DFT results

With r2SCAN, we obtain for tetragonal NbPd₁₂Sn₃ in P4/mmm, No. 123 a number of electrons in occupied 4d states per Nb atom of 3.9, a centre of gravity of the occupied Nb 4d states with respect to the Fermi energy of -3.65 eV, a number of electrons in occupied 4d states per Pd atom of 9.3, a centre of gravity of the occupied Pd 4d states with respect to the Fermi energy of -3.32 eV, a number of electrons in occupied 5s states per Sn atom of 1.4 and a centre of gravity of the occupied Sn 5s states with respect to the Fermi energy of -7.99 eV.
With r2SCAN, we obtain for orthorhombic Au₆Cu₅Ti in Immm, No. 71 a number of electrons in occupied 3d states per Ti atom of 2.9, a centre of gravity of the occupied Ti 3d states with respect to the Fermi energy of -2.52 eV, a number of electrons in occupied 3d states per Cu atom of 9.8, a centre of gravity of the occupied Cu 3d states with respect to the Fermi energy of -2.63 eV, a number of electrons in occupied 5d states per Au atom of 9.7 and a centre of gravity of the occupied Au 5d states with respect to the Fermi energy of -5.01 eV.
With r2SCAN, we obtain for Ta4InGeC2 in P-6m2 a number of electrons in occupied 4s states per Ge atom of 1.3, a centre of gravity of the occupied Ge 4s states with respect to the Fermi energy of -9.39 eV, a number of electrons in occupied 4p states per Ge atom of 2.9, a centre of gravity of the occupied Ge 4p states with respect to the Fermi energy of -3.65 eV, a number of electrons in occupied 2p states per C atom of 3.3 and a centre of gravity of the occupied C 2p states with respect to the Fermi energy of -5.29 eV.
With r2SCAN+rVV10, we obtain for monoclinic Ag₅AuTe₄ in C2/m, No. 12 a number of electrons in occupied 5p states per Te atom of 4.5 and a centre of gravity of the occupied Te 5p states with respect to the Fermi energy of -2.84 eV.
Calculations on cubic HoInPt₄ in F-43m, No. 216 with r2SCAN yield a number of electrons in occupied 5d states per Ho atom of 2.1, a centre of gravity of the occupied Ho 5d states with respect to the Fermi energy of -3.52 eV, a number of electrons in occupied 5d states per Pt atom of 8.9, a centre of gravity of the occupied Pt 5d states with respect to the Fermi energy of -3.55 eV, a number of electrons in occupied 5s states per In atom of 1.3 and a centre of gravity of the occupied In 5s states with respect to the Fermi energy of -5.64 eV.
Calculations on hexagonal ordered ScTe₀.₅Se₀.₅ in P6₃/mmc, No. 194 with r2SCAN yield a number of electrons in occupied 3d states per Sc atom of 2.0, a centre of gravity of the occupied Sc 3d states with respect to the Fermi energy of -2.88 eV, a number of electrons in occupied 5s states per Te atom of 1.7, a centre of gravity of the occupied Te 5s states with respect to the Fermi energy of -12.60 eV, a number of electrons in occupied 5p states per Te atom of 4.7 and a centre of gravity of the occupied Te 5p states with respect to the Fermi energy of -4.20 eV.
Calculations on tetragonal Mg₇Zr in I4/mmm, No. 139 with r2SCAN yield a number of electrons in occupied 4d states per Zr atom of 4.0 and a centre of gravity of the occupied Zr 4d states with respect to the Fermi energy of -0.99 eV.
With r2SCAN, we obtain for orthorhombic GaMg₅Sn₆ in Cmmm, No. 65 a number of electrons in occupied 5p states per Sn atom of 3.1 and a centre of gravity of the occupied Sn 5p states with respect to the Fermi energy of -3.12 eV.
Calculations on TbAg2In in Fm-3m with r2SCAN yield a number of electrons in occupied 5p states per In atom of 2.7 and a centre of gravity of the occupied In 5p states with respect to the Fermi energy of -2.41 eV.
Calculations on orthorhombic PdZn₂ in Cmcm, No. 63 with r2SCAN yield a number of electrons in occupied 4d states per Pd atom of 9.6, a centre of gravity of the occupied Pd 4d states with respect to the Fermi energy of -3.41 eV, a number of electrons in occupied 3d states per Zn atom of 10 and a centre of gravity of the occupied Zn 3d states with respect to the Fermi energy of -7.65 eV.
With r2SCAN+U, we obtain for orthorhombic CaNiO₄Pt in Imma, No. 74 a number of electrons in occupied 3d states per Ni atom of 8.2, an occupied Ni 3d band centre relative to the VBM of -3.10 eV, a number of electrons in occupied 5d states per Pt atom of 7.6, an occupied Pt 5d band centre relative to the VBM of -4.13 eV, a number of electrons in occupied 2p states per O atom of 5.1 and an occupied O 2p band centre relative to the VBM of -3.85 eV.
With r2SCAN+U, we obtain for monoclinic Ga₂MnNa₂O₆ in C2/m, No. 12 a number of electrons in occupied 2p states per O atom of 5.0 and an occupied O 2p band centre relative to the VBM of -2.09 eV.
With r2SCAN, we obtain for Rb5Au2Te in I4/mcm a number of electrons in occupied 4p states per Rb atom of 6.0, a centre of gravity of the occupied Rb 4p states with respect to the Fermi energy of -13.42 eV, a number of electrons in occupied 5d states per Au atom of 9.9, a centre of gravity of the occupied Au 5d states with respect to the Fermi energy of -4.40 eV, a number of electrons in occupied 5s states per Te atom of 1.9 and a centre of gravity of the occupied Te 5s states with respect to the Fermi energy of -11.08 eV.
Calculations on C9H6Cu3O9 in P21/m with r2SCAN+rVV10 yield a number of electrons in occupied 3d states per Cu atom of 9.2, an occupied Cu 3d band centre relative to the VBM of -2.06 eV, a number of electrons in occupied 1s states per H atom of 0.5, an occupied H 1s band centre relative to the VBM of -6.25 eV, a number of electrons in occupied 2p states per C atom of 2.5 and an occupied C 2p band centre relative to the VBM of -5.52 eV.
With r2SCAN, we obtain for triclinic BrF₃FrSb in P-1, No. 2 a number of electrons in occupied 5s states per Sb atom of 1.7, an occupied Sb 5s band centre relative to the VBM of -6.03 eV, a number of electrons in occupied 5p states per Sb atom of 1.3, an occupied Sb 5p band centre relative to the VBM of -3.86 eV, a number of electrons in occupied 4p states per Br atom of 5.6 and an occupied Br 4p band centre relative to the VBM of -0.79 eV.
Calculations on monoclinic Ga₂IrMg in P2₁/c, No. 14 with r2SCAN yield a number of electrons in occupied 5d states per Ir atom of 8.2, an occupied Ir 5d band centre relative to the VBM of -3.29 eV, a number of electrons in occupied 4s states per Ga atom of 1.2, an occupied Ga 4s band centre relative to the VBM of -7.18 eV, a number of electrons in occupied 4p states per Ga atom of 2.4 and an occupied Ga 4p band centre relative to the VBM of -4.03 eV.
With r2SCAN+rVV10, we obtain for triclinic C₂₄H₁₈N₆O₂ in P-1, No. 2 a number of electrons in occupied 2p states per C atom of 2.7, an occupied C 2p band centre relative to the VBM of -5.06 eV, a number of electrons in occupied 1s states per H atom of 0.7, an occupied H 1s band centre relative to the VBM of -6.14 eV, a number of electrons in occupied 2p states per O atom of 4.7 and an occupied O 2p band centre relative to the VBM of -3.23 eV.
Calculations on rhombohedral La₃PaRb₃Se₈ in R-3m, No. 166 with r2SCAN+rVV10 yield a number of electrons in occupied 5f states per Pa atom of 1.8, an occupied Pa 5f band centre relative to the VBM of -0.99 eV, a number of electrons in occupied 4p states per Se atom of 4.7 and an occupied Se 4p band centre relative to the VBM of -2.84 eV.
With r2SCAN+U, we obtain for monoclinic Cs₃O₆PuRb₂ in C2/m, No. 12 a number of electrons in occupied 5f states per Pu atom of 4.7, an occupied Pu 5f band centre relative to the VBM of -1.44 eV, a number of electrons in occupied 2p states per O atom of 4.8 and an occupied O 2p band centre relative to the VBM of -1.38 eV.
Calculations on hexagonal AlAuZr in P6₃mc, No. 186 with r2SCAN yield a number of electrons in occupied 4d states per Zr atom of 3.1, a centre of gravity of the occupied Zr 4d states with respect to the Fermi energy of -2.40 eV, a number of electrons in occupied 5d states per Au atom of 9.5, a centre of gravity of the occupied Au 5d states with respect to the Fermi energy of -5.79 eV, a number of electrons in occupied 3p states per Al atom of 2.6 and a centre of gravity of the occupied Al 3p states with respect to the Fermi energy of -3.01 eV.
Calculations on tetragonal Br₄Pa in I4₁/amd, No. 141 with r2SCAN+rVV10 yield a number of electrons in occupied 6d states per Pa atom of 2.2, a number of electrons in occupied 5f states per Pa atom of 1.8, an occupied Pa 5f band centre relative to the VBM of -1.20 eV, a number of electrons in occupied 4p states per Br atom of 5.2 and an occupied Br 4p band centre relative to the VBM of -3.27 eV.
Calculations on orthorhombic Au₆In₅ in Cmmm, No. 65 with r2SCAN yield a number of electrons in occupied 5d states per Au atom of 9.6, a centre of gravity of the occupied Au 5d states with respect to the Fermi energy of -4.80 eV, a number of electrons in occupied 5s states per In atom of 1.4, a centre of gravity of the occupied In 5s states with respect to the Fermi energy of -5.16 eV, a number of electrons in occupied 5p states per In atom of 2.0 and a centre of gravity of the occupied In 5p states with respect to the Fermi energy of -3.87 eV.
With r2SCAN, we obtain for monoclinic AlCaO₅Ta in C2/c, No. 15 a number of electrons in occupied 3p states per Al atom of 0.7, an occupied Al 3p band centre relative to the VBM of -3.07 eV, a number of electrons in occupied 5d states per Ta atom of 2.3, an occupied Ta 5d band centre relative to the VBM of -3.57 eV, a number of electrons in occupied 2p states per O atom of 5.1 and an occupied O 2p band centre relative to the VBM of -2.04 eV.
With r2SCAN, we obtain for rhombohedral C₃N₃OTi₈ in R-3m, No. 166 a number of electrons in occupied 2p states per N atom of 4.2 and a centre of gravity of the occupied N 2p states with respect to the Fermi energy of -5.25 eV.
With r2SCAN, we obtain for tetragonal HfIrNiZn in I-4m2, No. 119 a number of electrons in occupied 5d states per Hf atom of 3.3, a centre of gravity of the occupied Hf 5d states with respect to the Fermi energy of -3.18 eV, a number of electrons in occupied 3d states per Ni atom of 8.9, a centre of gravity of the occupied Ni 3d states with respect to the Fermi energy of -2.07 eV, a number of electrons in occupied 5d states per Ir atom of 8.2 and a centre of gravity of the occupied Ir 5d states with respect to the Fermi energy of -3.09 eV.
With r2SCAN, we obtain for orthorhombic As₂BaPd₄ in Cmmm, No. 65 a number of electrons in occupied 4p states per As atom of 3.8 and a centre of gravity of the occupied As 4p states with respect to the Fermi energy of -3.67 eV.
With r2SCAN+rVV10, we obtain for CsBaBiI6 in P312 a number of electrons in occupied 5p states per Cs atom of 6.0, an occupied Cs 5p band centre relative to the VBM of -7.01 eV, a number of electrons in occupied 5p states per Ba atom of 6.0, an occupied Ba 5p band centre relative to the VBM of -11.87 eV, a number of electrons in occupied 6s states per Bi atom of 2.0 and an occupied Bi 6s band centre relative to the VBM of -9.75 eV.
Calculations on Au2BiAs in R-3m with r2SCAN yield a number of electrons in occupied 5d states per Au atom of 9.6, a centre of gravity of the occupied Au 5d states with respect to the Fermi energy of -4.75 eV, a number of electrons in occupied 6s states per Bi atom of 1.9, a centre of gravity of the occupied Bi 6s states with respect to the Fermi energy of -11.10 eV, a number of electrons in occupied 6p states per Bi atom of 3.1 and a centre of gravity of the occupied Bi 6p states with respect to the Fermi energy of -3.44 eV.
Calculations on monoclinic Ba₂H₆MnO₁₆P₄ in P2₁/c, No. 14 with r2SCAN+U yield a number of electrons in occupied 3p states per P atom of 1.1, an occupied P 3p band centre relative to the VBM of -6.26 eV, a number of electrons in occupied 2p states per O atom of 5.1 and an occupied O 2p band centre relative to the VBM of -4.02 eV.
Calculations on monoclinic Cu₂InSr₂ in C2/c, No. 15 with r2SCAN yield a number of electrons in occupied 3d states per Cu atom of 9.8, a centre of gravity of the occupied Cu 3d states with respect to the Fermi energy of -2.85 eV, a number of electrons in occupied 5s states per In atom of 1.6, a centre of gravity of the occupied In 5s states with respect to the Fermi energy of -5.38 eV, a number of electrons in occupied 5p states per In atom of 3.2 and a centre of gravity of the occupied In 5p states with respect to the Fermi energy of -1.64 eV.
With r2SCAN+rVV10, we obtain for monoclinic AgBr₆InRb₂ in P2₁/c, No. 14 a number of electrons in occupied 4p states per Rb atom of 6.0, an occupied Rb 4p band centre relative to the VBM of -9.63 eV, a number of electrons in occupied 4d states per Ag atom of 9.9, an occupied Ag 4d band centre relative to the VBM of -2.24 eV, a number of electrons in occupied 5s states per In atom of 0.9 and an occupied In 5s band centre relative to the VBM of -6.12 eV.
With r2SCAN+rVV10, we obtain for trigonal Al₃Br₁₂Nd in P3₁21, No. 152 a number of electrons in occupied 5d states per Nd atom of 1.7, a number of electrons in occupied 3p states per Al atom of 1.5, a number of electrons in occupied 4p states per Br atom of 5.3 and an occupied Br 4p band centre relative to the VBM of -1.73 eV.